Calculated properties

[DFT-r2SCAN] W₃Nb₂Ta (P4/mmm, #123): elastic constant C11 = 384 GPa, elastic constant C12 = 178 GPa, elastic constant C13 = 179 GPa, elastic constant C33 = 383 GPa, elastic constant C44 = 59.3 GPa, elastic constant C66 = 60.9 GPa